DFT results

barium orthostannate in #55; PBEsol; energy of formation -2.33 eV per atom